Simulation summary

| Crystal | Symmetry | Functional | Colour CIELAB (L*) | Colour CIELAB (a*) | Colour CIELAB (b*) | Colour CIELAB (C*) |
|---|---|---|---|---|---|---|
| Mn1 N2 Ti1 | I4_1/amd | r2SCAN | 66 | 12 | 11 | 17 |
| Cu1 Mg4 Ni1 | P4/mcc | r2SCAN | 87 | 1 | 0.00 | 1 |